Task: estimate the HISS result for an O vacancy with added S near the interface of amorphous Al2O3 on β-Ga2O3(-201) (1.1 Å into the amorphous Al2O3 from interface 1) (remark: one site in one model; a metastable level in HSE06; the passivant doesn't stay bonded at the defect; includes a wider rearrangement of the stack; its depth differs with its charge; the same calculation in HSE06 missed its lab check).
Answer: charge transition level (CTL) +6/+5 with the β-Ga2O3 VBM set to zero 3.69 eV

Task: estimate the TASK result for an oxygen vacancy near the a-SiO2/β-Ga2O3(-201) interface (0.9 Å into the β-Ga2O3 from interface 2, at a site bonded to 3 Ga) (remark: one site in one model; a metastable level in HSE06; the same calculation in HSE06 missed its lab check).
Answer: charge transition level (CTL) +1/0 with the β-Ga2O3 VBM set to zero 1.26 eV